Calculated properties

Compound; System; Method; Remark; Result
gaseous Cu(CO)2; name: dicarbonylcopper; G0W0@ωB97X-D3(BJ)//ωB97X-D3(BJ); not checked against measurements; "vertical ionization energy from occupied level 7 (counted from the HOMO, degenerate levels as one) 15.2 eV; vertical ionization energy from occupied level 8 (counted from the HOMO, degenerate levels as one) 15.3 eV; vertical ionization energy from occupied level 9 (counted from the HOMO, degenerate levels as one) 15.8 eV; vertical ionization energy from occupied level 10 (counted from the HOMO, degenerate levels as one) 15.8 eV; vertical ionization energy from occupied level 11 (counted from the HOMO, degenerate levels as one) 16.5 eV; vertical ionization energy from occupied level 12 (counted from the HOMO, degenerate levels as one) 18.9 eV"
aqueous oxidation of the Si-As bond of SiH2(OH)-AsH2 (a cluster model of arsenic-doped silicon) by H2O2 with HF; stepwise oxidation mechanism, with 3 additional explicit waters, etchant as a preformed complex at 1 M; B3LYP-D4/C-PCM; this method missed its lab check; ΔG at 25 °C from the lower to the upper of the two points defining the ωB97M-V barrier 75.8 kJ mol⁻¹